SiO2(1 1 0) in I-4, 18.8 Å thick film by AM05 → ionization energy 8.14 eV; vs experimental value: SiO2 (amorphous): ionisation energy 9.4 eV
SnGeSe2 in Pmc2_1, two-dimensional crystal, 2L by LDA (remark: doubtful) → ionization energy 5.01 eV
Bi2PV3C6, two-dimensional crystal by optB88-vdW (remark: doubtful) → ionization energy 5.99 eV
Al4P3As(11-20) in R3m, 5.9 Å thick film by PBE → ionization energy 5.49 eV
BiSnSbSe4, two-dimensional crystal by HSE06 (remark: doubtful) → ionization energy 5.73 eV
ilmenite-type NbNaO3(10-11) in R-3, 4.4 Å thick film by PBE → ionization energy 6.16 eV
Si3Ge2Sn(11-20) in P3m1, hydrogen-terminated film, 6.1 Å thick by PBE → ionization energy 4.77 eV
Ga2AsSb, (11-20) surface slab, parent-cubic {110} orientation, thickness of about 8 Å, with replacement of the outermost arsenic by phosphorus by r2SCAN → ionization energy 5.02 eV
hexagonal GdCl3(0001), 6.1 Å thick film by r2SCAN → ionization energy 7.29 eV
6H-ZnS(10-10), 10.9 Å thick film by LAK → ionization energy 5.44 eV; vs experimental value: ZnS (phase not stated): ionisation energy 7.5 eV
Si2N2O, (110) surface slab, roughly 9 Å in thickness, outermost N sites occupied by Sb by PBE → ionization energy 4.93 eV
Al2GaAs3(1 0 0) in Imm2, 8.1 Å thick film by LDA → ionization energy 5.33 eV
Si3CGe2 in P3m1, (11-20) surface, 3.6 Å film by PBE → ionization energy 4.78 eV
GaBa3N3, (0001) surface slab, approximately 8 Å thick, indexed in the ordered unit cell, with Al on the outermost Ga sites by PBE → ionization energy 2.88 eV
ZnGaInO4(11-20) in R3m, 6.6 Å thick film by revPBE+D3(BJ) → ionization energy 6.22 eV
CdI2-type PtSe2, two-dimensional crystal, 3L by MS2 → ionization energy 4.76 eV